[LAK ΔSCF on r2SCAN geometries] W(110)/m-HfO₂(010)/W(110) (+5.6 O/nm²), W atom (bonded to 1 N at 1.97 Å, 1 O at 2.09 Å and 8 W at 2.75 to 3.29 Å; bonded to the added N; in the electrode's outer plane) at interstitial N (1.7 Å into the monoclinic HfO2(010) from the electrode's outer plane) in a stack (remark: atoms' shifts narrowly missed their lab check; one small model of the interface; atoms move off their sites): W 4f7/2 core-electron binding energy (CEBE) from the Fermi level, with one-line calibration to experiment = 31.44 eV, W 4f core-level shift (CLS) referenced to the mean binding energy within the electrode in the absence of the defect = 0.28 eV
[RPBE ΔSCF on r2SCAN+rVV10 geometries] adsorbate-free W(110), surface W atom (bonded to H and 10 W, and to C of the adsorbate; level with the adsorbate-free surface's top heavy atom) beside reacted SiMe3(NHSiMe3) (split into C5H16NSi2 (on W) and CH3 (on W)), adsorbed at a surface density of 0.88 × 10¹⁴ per cm² (remark: its lab check passed, but had no case like this; other products may be lower): W 4f7/2 core-level binding energy (CLBE, Fermi-level reference, aligned to one measured peak) = 31.22 eV, W 4f7/2 BE shift from the substrate signal = -0.17 eV
[r2SCAN ΔSCF on r2SCAN+rVV10 geometries] amorphous SiO₂ with 4.1 OH groups/nm², W atom (in C8H18N2W; bonded to 2 N, and to 2 O of the surface) of the adsorbed product of the step O-H* + O-W(NtBu)2(NMe2)* → (O)2W(NtBu)2* + HNMe2 (earlier: W(NtBu)2(NMe2)2 binds at O-H and loses NMe2 as HNMe2), adsorbed at a surface density of 0.69 × 10¹⁴ per cm² (remark: its lab check passed, but had no case like this; one small patch, and a learned potential made the glass; the surface is metastable, as it has a lower form; its calibration, in a metal, may not carry over; the product may have lower forms; less sure for a transition metal in a compound): W 4f7/2 core-electron binding energy (CEBE) from the adsorbate-free substrate's vacuum level on a scale anchored to one measured line = 39.59 eV
[PBEsol ΔSCF on r2SCAN geometries] orthorhombic Hf₀.₅Zr₀.₅O₂ MIM structure (W(001) electrodes, O excess of 6.0 atoms/nm²), W atom (bonded to 4 O at 1.95 to 2.09 Å and 3 W at 2.67 to 3.29 Å; bonded to the added O; in the electrode's outer plane that the polarization points away from) at interstitial O (in the electrode's outer plane that the polarization points away from) in a stack (remark: atoms' shifts narrowly missed their lab check; one small model of the interface; the stack has a lower, rebuilt form): W 4f7/2 core-electron binding energy (CEBE) from the Fermi level, with one-line calibration to experiment = 32.42 eV, W 4f core-level shift (CLS) referenced to the mean binding energy within the electrode in the absence of the defect = 1.37 eV, initial-state contribution to the W 4f core-level shift relative to the mean line position inside the electrode without the defect = 1.50 eV, W 4f final-state shift vs. the mean peak position in the electrode interior in the absence of the defect = -0.13 eV
[RPBE ΔSCF on r2SCAN+rVV10 geometries] clean RuAl(110) slab, W atom (in Cl4W; bonded to 4 Cl, and to 2 Ru and 2 Al of the surface) of reacted WCl6 (split into Cl4W (on Al and Ru) and 2 × Cl (on Al and Ru)), adsorbed at a surface density of 1.00 × 10¹⁴ per cm² (remark: its lab check passed, but had no case like this; its calibration, in a metal, may not carry over; other products may be lower; less sure for a transition metal in a compound): W 4f7/2 core-level binding energy (CLBE, Fermi-level reference, aligned to one measured peak) = 32.55 eV
[r2SCAN ΔSCF on r2SCAN+rVV10 geometries] adsorbate-free Cu(111), W atom (in C5O5W; bonded to 5 C, and to 3 Cu of the surface) of reacted W(CO)6 (split into C5O5W (on Cu) and CO (on Cu)), adsorbed at a surface density of 1.14 × 10¹⁴ per cm² (remark: its lab check passed, but had no case like this; its calibration, in a metal, may not carry over; other products may be lower; less sure for a transition metal in a compound): W 4f7/2 core-level binding energy (CLBE, Fermi-level reference, aligned to one measured peak) = 31.21 eV
[r2SCAN ΔSCF on r2SCAN+rVV10 geometries] adsorbate-free Mo(110), W atom (in F5W; bonded to 5 F, and to 2 Mo of the surface) of the adsorbed product of the step WF6 → WF5* + F*, adsorbed at a surface density of 0.89 × 10¹⁴ per cm² (remark: its lab check passed, but had no case like this; its calibration, in a metal, may not carry over; the product may have lower forms; less sure for a transition metal in a compound): W 4f7/2 core-level binding energy (CLBE, Fermi-level reference, aligned to one measured peak) = 32.88 eV